At the PW6B95-D3(BJ)//ωB97X-D3(BJ) level, the reactant complex of the gas-phase abstraction Ni(acac)2 + OH → Ni(CH3C(O)CHC(CH2)O)(acac) + H2O (quartet; acac: acetylacetonate) (remark: not checked against measurements; a ground state's spin is unsure) shows an enthalpy at 298 K relative to the separated reactants of -88.0 kJ/mol.
At the B2GP-PLYP-D3(BJ)//ωB97X-D3(BJ) level, the gas-phase ion-pair formation e⁻ + NbO(NH2) → Nb(NH2)⁺ + O⁻ + e⁻ (remark: not checked against measurements) shows a thermochemical threshold energy at 0 K of 12.66 eV.
According to DFT-HSE06, a complex of a vacancy on the In sublattice and In-site W (V_In–W_In) in IGZO (space group #10) (Ga and Zn ordered in rows, charge +2, spin 1, on the In site with 6 O at a mean 2.19 Å and the In site with 6 O at a mean 2.19 Å, about C2 symmetry, nucleus: Zn with 5 O at 1.95 to 2.18 Å, 2.04 Å from the atom with the most spin, mean of 2 alike) (remark: the isotropic part lacks core polarization) has a principal ⁶⁷Zn hyperfine value (smallest in size) of -7.57 MHz, a principal ⁶⁷Zn hyperfine value (middle in size) of -10.8 MHz and a principal ⁶⁷Zn hyperfine value (largest in size) of -12.0 MHz.
According to optB88-vdW//rev-vdW-DF2, the reaction AlCpCl2* → AlCl2* + (Cp)* on Al-terminated θ-CuAl2(001) (remark: this method puts whole depositions too far uphill) has a reaction energy (each species adsorbed separately) of -0.07 eV.
According to scalar-relativistic MP2, an isolated neutral Na–Ag atom pair (lowest electronic state found, head-on collision, vs. center-of-mass energy) (remark: not checked against measurements) has a distance of closest approach (at 1 eV) of 1.852 Å, a distance of closest approach (at 3 eV) of 1.711 Å, a distance of closest approach (at 10 eV) of 1.481 Å, a distance of closest approach (at 30 eV) of 1.245 Å, a distance of closest approach (at 100 eV) of 0.977 Å and a distance of closest approach (at 300 eV) of 0.728 Å.
At the r2SCAN with HSE06 band edges level, Ba-site Sb (Sb_Ba) in tetragonal barium titanate (space group #99) (μ_i = μ_i(pure element) for every species) (remark: the perfect host is probably unstable at 0 K; not checked against measurements) shows a formation energy with Fermi level in mid gap of 3.94 eV and a most stable charge with Fermi level in mid gap of 1 e.
According to DFT-HSE06, V_O defect in the interface region of a-Al2O3 on a-InGaZn4O7 (distance to interface 1 = 0.7 Å, in a-Al2O3, nearest neighbors 2 × Al, 1 × Zn) (remark: one site in one model; this method missed its lab check) has an isotropic Zn-67 hyperfine coupling of the atom with the most spin (charge state +1) of 460.0 MHz.
According to DFT-r2SCAN, bulk SiGe (F-43m) in which 1.56% of the germanium sites are occupied by nitrogen (impurity density 3.7×10²⁰ cm⁻³) (neutral dopants periodically arranged in the ordered alloy, cell fixed to the undoped r2SCAN one, site point group 3m, spin-orbit interaction omitted) (remark: not checked against measurements) has a theoretical mean energy of the minority-spin impurity band in the gap (above the valence band edge) of 0.67 eV, a theoretical bottom of the minority-spin impurity band in the gap (above the valence band edge) of 0.30 eV, a theoretical top of the minority-spin impurity band in the gap (above the valence band edge) of 0.81 eV, a filling of the minority-spin impurity band in the gap of 0.0 %, a share on N of the minority-spin impurity band in the gap of 10 % and a share on N's neighbors of the minority-spin impurity band in the gap of 29 %.
At the rev-vdW-DF2//r2SCAN+rVV10 level, the reaction O(surface) + 2 HCl(g) → 2 Cl(surface) + H2O(g) on Cl-substituted bixbyite In2O3(111) (initially bare, 0.6 O nm⁻² replaced, 2 Cl for each) (1.78 nm² surface cell) (remark: not checked against measurements) shows a mean reaction energy (from zero up to this coverage) of -2.84 eV.
At the rev-vdW-DF2//r2SCAN+rVV10 level, the reaction Al(CH3)3(g) → Al(CH3)2* + CH3* (dissociative adsorption) at two neighbouring top atoms (bare C and bare C) on 4H-polytype SiC(000-1) otherwise covered by H (0.98 nm² surface cell) (remark: not checked against measurements) shows an adsorption energy before reaction (negative if bound) of -1.10 eV and a reaction energy (from the separated reactants to the product) of -4.20 eV.
At the DFT-r2SCAN level, Mo diffusing by the vacancy mechanism in hafnium nitride (space group #225) (substituting for Hf, as a complex with a vacant Hf site) (remark: this method missed its lab check) shows an activation energy of diffusion at a fixed vacancy concentration of 3.97 eV.
At the r2SCAN+rVV10//rev-vdW-DF2 level, Zn(iPr-amd) adsorbed on Cu(111) (iPr-amd: N,N'-diisopropylacetamidinate) (remark: the same calculation in rev-vdW-DF2 missed its lab check) shows a formation energy (against Zn(s), CH4(g), NH3(g) and H2(g)) of 6.32 eV.
At the ωB97X-D3(BJ) level, the gas-phase reaction Ru(tmm)(CO)2 + Si(NH2)(OSiH3)3 → RuH(NHSi(OSiH3)3)(tmm)(CO)2 (second reactant: a molecular model of an amino group on oxide; surface modeled: silicon oxynitride; tmm: trimethylenemethane) shows an activation entropy at 298 K and 1 bar (from separated reactants, triplet path) of -197.8 J/(mol K) and a zero-point contribution to the activation enthalpy (from separated reactants, triplet path) of -17.1 kJ/mol.
At the r2SCAN+rVV10 level, Si-doped monoclinic Hf0.5Zr0.5O2 (P21/c) with 3.12% of cation sites doped and uncompensated O vacancies on 1.56% of O sites (0 GPa, Zr16Hf15SiO63 quasirandom supercell, single configuration) shows a density of 7.800 g/cm³ and an effective polar phonon frequency of 353 cm-1.
According to r2SCAN on HSE06 geometries, interstitial N in diamond cubic Si (space group Fd-3m) (charge 0, spin 1/2, about Cs symmetry, nucleus: Si with 4 Si at 2.29 to 2.36 Å, 2.29 Å from the atom with the most spin, mean of 2 alike) (remark: the isotropic part lacks core polarization) has an isotropic ²⁹Si hyperfine coupling a of -14.1 MHz and an axial ²⁹Si hyperfine coupling b (A∥ = a + 2b) of -1.29 MHz.
According to RPBE//rev-vdW-DF2, the reaction MoO(OH)Br2* + H* → MoOBr2* + H2O* on Mo/N-terminated β-Mo2N(001) (remark: the saddle is only one stage's, and another may be higher; DFT didn't follow the whole path) has an activation barrier from the separately adsorbed reactants of 1.96 eV.
At the r2SCAN-D4//ωB97X-D3(BJ) level, gaseous ZrCl(OH) (name: chloro(hydroxo)zirconium) (remark: the singlet is spin-contaminated, so the true gap may differ much; a ground state's spin is unsure) shows an electronic energy of the singlet relative to the triplet of 0.13 eV.
According to PW6B95-D3(BJ)//ωB97X-D3(BJ), the gas-phase addition MoO2Br2 + H2O → MoO(OH)2Br2 (remark: not checked against measurements) has an activation enthalpy at 298 K (from separated reactants, singlet path) of 74.4 kJ/mol.
At the ωB97X-D3(BJ) level, the gas-phase ligand exchange Pt(MeCp)(CH3)3 + BH3 → PtH(MeCp)(CH3)2 + BH2CH3 shows an activation entropy at 298 K and 1 bar (from separated reactants, singlet path) of -164.0 J/(mol K) and a zero-point contribution to the activation enthalpy (from separated reactants, singlet path) of 11.5 kJ/mol.
According to r2SCAN with semicore states, an O atom (bonded to 3 In at 2.09 to 2.21 Å) in In-Ga-Zn oxide (amorphous, 3:1:1 metal atomic ratio) (pristine structure from quench run 4) (remark: such values missed their lab check; a learned potential made the glass; the sign means little, as η is near 1) has a quadrupole coupling C_Q of ¹⁷O of 1.63 MHz.
According to ωB97X-D3(BJ), the gas-phase abstraction Ir(MeCp)(cod) + H → Ir(cyclo[C(CH2)CHCHCHCH])(cod) + H2 (cod: 1,5-cyclooctadiene) has a Hirshfeld charge on the Ir in the first product of 0.20 e, a H-H distance (new bond in the second product) of 0.76 Å and a H-H Mayer bond order (new bond in the second product) of 1.00.
According to HSE06-D3//r2SCAN+rVV10, CF2 adsorbed on bare AlN(10-10) (coverage 1.08 per nm², intact) (remark: not checked against measurements; at best metastable, as a reacted form is lower in r2SCAN+rVV10) has an adsorption energy (negative if bound) of -2.72 eV.
According to rev-vdW-DF2, decomposition of adsorbed COOH to adsorbed CO and adsorbed OH on the W(110) surface (remark: not checked against measurements) has a reaction energy (each species adsorbed separately) of -1.08 eV.
According to DFT-r2SCAN, an excess Ti atom in non-crystalline Ru70Ta30 (relaxed from the largest voids, site-averaged) (remark: not checked against measurements; a learned potential made the glass) has a solution energy (against bulk Ti) of -0.83 eV.